Simulation summary

the (110) Zr3NbPd2 surface in P4/mmm, #123 (9.5 Å film) was studied in r2SCAN meta-GGA, where its work function equals 3.9 eV.
MgScNO in P4/mmm, #123 was studied in r2SCAN+rVV10, where its theoretical widest band gap in the vicinity of the Fermi level equals 1.262 eV and its theoretical gap between the highest occupied and lowest unoccupied levels equals 1.262 eV.
Nitrogen-site carbon (site 1 of 6) in Sc4InAlN6 in Pmm2, #25 (1 in 24) was studied in DFT-LDA (remark: doubtful: the moment doesn't fit the electron count, so bands are partly filled on this k-mesh), where its theoretical widest band gap in the vicinity of the Fermi level equals 0.235 eV and its theoretical gap between the highest occupied and lowest unoccupied levels equals 0.000 eV.
Within r2SCAN-L, Mg6SeS2Te3 in P31m, #157 is found to have a formation energy referenced to the P3m1 phases of Mg2SeTe and Mg2STe of -1.568 meV per atom.
Within HSE06 hybrid DFT, a sheet of SiSb2Te4 in R-3m (2 layers) is found to have a theoretical minimum direct energy gap of 0.695 eV and a hole effective mass (harmonic mean over directions) of 0.222 m_0.
Within PET-OMat-S (machine-learned potential), selenium-site arsenic in Cu2HgGeS3Se in Cm, #8 (1 in 4) is found to have a substitutional energy of 0.8 eV.
A neutral vacant phosphorus site (site 5 of 6) in GaAl4B3P8 in Cm, #8 (32-atom cell) was studied in r2SCAN meta-GGA (remark: doubtful: the moment doesn't fit the electron count, so bands are partly filled on this k-mesh), where its total magnetization of the cell equals 0.562 μB and its maximum site-projected spin moment equals 0.174 μB.
Within MGGAC, neutral interstitial oxygen in Sr3Pd in Cmcm, #63 (24-atom cell) is found to have a density of states N(E) averaged over approximately EF ± 0.4 eV of 0.648 states/eV per atom.